Simulation summary

DFT (r2SCAN) predicts that tetragonal Ba₂AgAu₃As₄ (No. 115) has a states at the Fermi level of 0.41 per eV per atom. DFT (r2SCAN) predicts that Hf4Co2AsP (Pm) has a states at the Fermi level of 0.57 per eV per atom. DFT (r2SCAN) gives Ba2Mg3Zn6 (Cmmm) a states at the Fermi level of 0.58 per eV per atom. DFT (r2SCAN) predicts that MgNb2Pt9 (P4/mmm) has a states at the Fermi level of 0.20 per eV per atom. DFT (r2SCAN) gives monoclinic Ti₃Cu₄Ga₂ (No. 12) a states at the Fermi level of 0.50 per eV per atom. DFT (r2SCAN) predicts that hexagonal PdZn₂In (No. 194) has a states at the Fermi level of 0.24 per eV per atom. DFT (r2SCAN) gives Fe2Ni8Sn (C2/m) a states at the Fermi level of 0.71 per eV per atom. r²SCAN+rVV10 gives La5Te4S (I4/mmm) a states at the Fermi level of 0.58 per eV per atom. DFT (r2SCAN) predicts that Co3Rh2Se8 (C2/m) has a states at the Fermi level of 0.32 per eV per atom. DFT (r2SCAN) predicts that rhombohedral Co₃Cu (No. 166) has a states at the Fermi level of 0.70 per eV per atom. DFT (r2SCAN) predicts that hexagonal Ti₆SiSb₂ (No. 189) has a states at the Fermi level of 0.41 per eV per atom. DFT (r2SCAN) gives tetragonal V₂MoB₂ (No. 127) a states at the Fermi level of 0.36 per eV per atom. DFT (r2SCAN) predicts that hexagonal Mg₂RhGe (No. 194) has a states at the Fermi level of 0.23 per eV per atom. DFT (r2SCAN) predicts that monoclinic NiHf₄S₈ (No. 12) has a states at the Fermi level of 0.25 per eV per atom. DFT (r2SCAN) predicts that triclinic Nb₄Ru₅Ir (No. 2) has a states at the Fermi level of 0.58 per eV per atom. DFT (r2SCAN) predicts that Ti3TaIn2 (P-3m1) has a states at the Fermi level of 0.71 per eV per atom. DFT (r2SCAN) predicts that tetragonal CaPdCuSi₂ (No. 119) has a states at the Fermi level of 0.42 per eV per atom. DFT (r2SCAN) gives tetragonal Ti₄Nb₄Zn (No. 139) a states at the Fermi level of 1.20 per eV per atom. DFT (r2SCAN) predicts that Ca3MgPd4 (P4/mmm) has a states at the Fermi level of 0.39 per eV per atom. DFT (r2SCAN) predicts that orthorhombic Zr₅Mn₄Al (No. 47) has a states at the Fermi level of 0.70 per eV per atom. DFT (r2SCAN) gives CaAu2Si (Cmcm) a states at the Fermi level of 0.28 per eV per atom. DFT (r2SCAN) predicts that monoclinic Pd₂Pt₆In (No. 12) has a states at the Fermi level of 1.16 per eV per atom. DFT (r2SCAN) gives orthorhombic La₇Co₂In₃ (No. 65) a states at the Fermi level of 0.71 per eV per atom. DFT (r2SCAN) gives tetragonal Pd₁₂Au₃Ga (No. 123) a states at the Fermi level of 1.02 per eV per atom.